DFT results

Task: estimate the r2SCAN meta-GGA result for Sc3CSe (space group P21/m).
Answer: net magnetic moment μ 0.00 μB/atom

Task: estimate the r2SCAN meta-GGA result for molybdenum monoarsenide (MoAs) (space group P-6m2, no. 187).
Answer: E_f -0.27 eV per atom

Q: What does r2SCAN+U give for CoCrO3 (space group R-3, no. 148)?
A: The electric field gradient V_zz at Co is -0.22 ×10²¹ V/m², the Co quadrupolar asymmetry parameter η_Q is 0.00, the unsigned quadrupole coupling constant (QCC) of Co is 2.19 MHz, the highest NQR transition frequency for Co is 0.470 MHz, the electric field gradient V_zz at Cr is -0.51 ×10²¹ V/m² and the Cr quadrupolar asymmetry parameter η_Q is 0.00.

Task: estimate the r2SCAN meta-GGA result for LiPdRhF6 (space group P-31c, no. 163).
Answer: electric field gradient V_zz at F 14.9 ×10²¹ V/m² and F quadrupolar asymmetry parameter η_Q 0.60

Task: estimate the r2SCAN+U+rVV10 result for Cs2LiTiCl6 (space group Immm, no. 71).
Answer: ΔE_hull 0.0 meV/atom and ρ_calc 3.43 g/cc

Task: estimate the r2SCAN+rVV10 result for C2H3CdCl2N3S (space group P21/c).
Answer: elastic modulus c46 -1.1 GPa

Q: What does r2SCAN meta-GGA give for TaV2Ga (space group P4/mmm, no. 123)?
A: The Im ε_inter at ħω = 0.5 eV is 22, the Im ε_inter at ħω = 0.75 eV is 36, the Im ε_inter at ħω = 1 eV is 31, the Im ε_inter at ħω = 1.25 eV is 30, the Im ε_inter at ħω = 1.5 eV is 27 and the Im ε_inter at ħω = 2 eV is 27.

Q: What does r2SCAN shifted to the HSE06 gap + spin-orbit coupling give for YBi2O4I (space group P4/mmm, no. 123)?
A: The long-wavelength refractive index is 2.49, the optical permittivity ε_opt is 6.18, the real refractive index (589 nm) is 2.75, the long-wavelength Δn is 0.131, the Δn at 589 nm is 0.245 and the optical absorption edge at 1 μm⁻¹ (direct transitions only) is 2.08 eV.

Task: estimate the r2SCAN+U result for NiAuO2 (space group R-3m, no. 166).
Answer: E_f -0.76 eV per atom

Task: estimate the r2SCAN+rVV10 result for Rb3Ce2HfSe6 (space group C2/m, no. 12).
Answer: cell volume per atom 30.5 A^3/atom

Task: estimate the HSE06 hybrid DFT result for C10H6AgNO2 (space group P-1, no. 2).
Answer: calculated min. direct gap 3.02 eV and calculated band gap with SOC 3.00 eV

Q: What does r2SCAN meta-GGA give for LiCa2InO4 (space group P2/m, no. 10)?
A: The occupation n_5s per In atom is 0.7, the normalized first moment of the occupied In 5s projected density of states about the VBM is -4.52 eV, the occupation n_5p per In atom is 0.8, the normalized first moment of the occupied In 5p projected density of states about the VBM is -2.63 eV, the occupation n_2p per O atom is 5.2 and the normalized first moment of the occupied O 2p projected density of states about the VBM is -1.40 eV.